orthorhombic AgPd2F11 [#72] by r²SCAN+rVV10 → theoretical layer band gap 0.42 eV, theoretical layer least direct gap 0.43 eV
monoclinic PdSnS4 [#12] by HSE06 → theoretical layer band gap 1.66 eV
monoclinic NaYAt4 [#10] by HSE06 → theoretical layer band gap 2.82 eV
monoclinic hafnium trisulfide (HfS3) [#11] by HSE06 → theoretical layer band gap 2.00 eV